HfZrNi<sub>2</sub>Pd<sub>2</sub>In<sub>2</sub> in P-4m2 by r2SCAN → Drude plasma energy ħΩ_p 4.11 eV, root-mean-square Fermi velocity 4.00 ×10⁵ m/s, ρ<sub>0λ</sub> product 12.3 ×10⁻¹⁶ Ω m², ħω_p,min 4.09 eV, maximum plasma frequency 4.16 eV, product of resistivity and electron mean free path along the most favourable axis 12.3 ×10⁻¹⁶ Ω m²